Crystal	Case	Method	Remark	Result
initially bare bixbyite In2O3(111), after adsorbing 2.3 H per nm²	1.78 nm² cell	RPBE//r2SCAN+rVV10	electrons probably enter the slab's conduction band, so it's sensitive to the cell and method	shift of the vacuum level from the unmodified surface (against the potential deep in the slab) -0.78 eV
reaction Al(acac)(CH3)* → Al(CH3)* + acac* on Mo(110)	acac: acetylacetonate	RPBE//rev-vdW-DF2	this method puts whole depositions too far uphill	reaction energy (each species adsorbed separately) 0.10 eV
polar o-HfO2 with 3.12% of the cations replaced by Mg and 1.56% of the O sites left vacant as compensation	polar-phase (001) in-plane lattice, ε∥ = +3%, this phase in its lowest-energy epitaxial orientation, single quasirandom Hf31MgO63 supercell	r2SCAN+rVV10	-	volume per cation site 34.27 Å³; mean in-plane stress (positive if tensile) 8.7 GPa
gaseous FeCl(CO)3⁺	quintet, cation of: tricarbonylchloroiron	ωB97M-V//ωB97X-D3(BJ)	-	electronic energy of the triplet relative to the quintet 0.49 eV
RuCl4 + AlH3 → AlH3Cl + RuCl3 reaction with all species adsorbed on Al-terminated RuAl(100)	-	harmonic transition-state theory on optB88-vdW//rev-vdW-DF2	the same calculation in rev-vdW-DF2 missed its lab check on barriers	log10 of the forward rate constant in s⁻¹ (200 °C, per site at unit coverages) 6.3; log10 of the forward rate constant in s⁻¹ (300 °C, per site at unit coverages) 7.5; log10 of the forward rate constant in s⁻¹ (400 °C, per site at unit coverages) 8.3
a regular Zn-O bond near the interface of amorphous Al2O3 on amorphous InGa3Zn2O8	0.5 Å into the amorphous InGa3Zn2O8 from interface 2, total charge 0, reaction: Zn-O + H2 → Zn-H + H-O	r2SCAN+rVV10	one path at one site in one model; the H2 is bound to the site; the start is hardly a minimum; not checked against measurements	forward barrier 0.01 eV; reaction energy (final less initial state) -0.14 eV
the reaction (MeCp)* → cyclo[C(CH2)CHCHCHCH]* + H* on Rh(211)	-	RPBE//rev-vdW-DF2	-	activation barrier from the adsorbed reactant 0.62 eV
paired Al_Hf and V_O at the 180° DW on (010) in o-Hf0.5Zr0.5O2 (Pca2_1)	tetragonal pattern preserved, polar layers aligned, layered cation ordering along c, charge state +1, defect at (0, 0, 0) and (0.25, -0.25, -0.25) in the nonpolar parent cell, 3-fold coordinated O site, one defect per 53 Å² of wall area	LDA on r2SCAN+rVV10 geometries	not checked against measurements; the wall slides freely from some places; the wall is held partway through a step, so it depends on the defects' spacing; uncorrected for its images' field, which can attract the wall	binding energy to the wall (positive if they attract) 0.265 eV